Simulation summary

1. AuZn2Pd [P4/mmm]: DFT (PBEsol) elastic constant C13 153.0 GPa, elastic constant C33 154.4 GPa, elastic constant C44 71.15 GPa, Poisson's ratio (Hill average) 0.428
2. rhombohedral bismuth indium chloride BiInCl6 [R-3, rhombohedral]: HSE06 hybrid DFT formation energy -1.1 eV/atom
3. tetragonal KHgPS4 [I-4, tetragonal]: BEEF-vdW volume 32 Å³/atom
4. tetragonal mercury tantalum oxide HgTa2O6 [P4_2/mnm, tetragonal], (001) plane strained biaxially by +1.5%: HSE06 hybrid DFT strain normal to the (001) plane -1.381 %
5. triclinic C14H4S12 [P-1, triclinic], under an applied pressure of 2 GPa: HSE06+D3(BJ) computed smallest direct gap 1.739 eV
6. cubic Ti-Ru-Fe-Al compound TiRuFeAl [F-43m, cubic]: SCAN+rVV10 volume 13 Å³/atom
7. orthorhombic VNO2F6 [Cmmm, orthorhombic]: DFT-LDA (remark: doubtful: it includes the strain energy of another functional's geometry) formation energy -2.1 eV/atom
8. tetragonal Sr-Ga-Bi compound SrGaBi2 [P4/mmm, tetragonal]: DFT (PBEsol) density of states within about 0.2 eV of the Fermi level 0.354 states/eV per atom, mean Fermi velocity 8.639 10⁵ m/s
9. hexagonal Ba2TlPCl2 [P-6m2, hexagonal], +4.5% biaxial strain parallel to (0001), zero out-of-plane strain: DFT (PBEsol) electron effective mass 0.34 m_e
10. trigonal tin platinum selenide Sn3Pt2Se10 [P-3m1, trigonal], (0001) plane strained biaxially by -1%: r²SCAN+D3(BJ) lattice constant a 3.747 Å, lattice constant c 29.43 Å, density 7.128 g/cm³, mean distance to the nearest neighbour 2.621 Å, shortest distance from Sn to its first shell of neighbours 2.690 Å, longest distance from Sn to its first shell of neighbours 2.694 Å
11. La3Mg4Lu [P4/mmm], +0.75% biaxial strain in the (001) plane: r2SCAN meta-GGA lattice constant a 3.914 Å, lattice constant c 15.71 Å, density 4.754 g/cm³, mean distance to the nearest neighbour 3.366 Å, shortest distance from La to its first shell of neighbours 3.427 Å, longest distance from La to its first shell of neighbours 4.057 Å
12. HfTiAg10 [I4/mmm]: r²SCAN+rVV10 density of states within about 0.4 eV of the Fermi level 0.540 states/eV per atom
13. HfZr3Ti3Al [P3m1]: OFR2 density of states within about 0.4 eV of the Fermi level 1.042 states/eV per atom
14. AlNbCN [P4/mmm]: r2SCAN meta-GGA density of states within about 0.4 eV of the Fermi level 0.244 states/eV per atom
15. rhombohedral zirconium cobalt nickel silicide Zr2CoNiSi2 [R-3m, rhombohedral]: MGGAC density of states within about 0.2 eV of the Fermi level 0.711 states/eV per atom
16. orthorhombic barium strontium titanium oxide Ba5SrTi4O14 [Amm2, orthorhombic], under an applied pressure of 4.5 GPa: PBEsol+U electron effective mass 0.65 m_e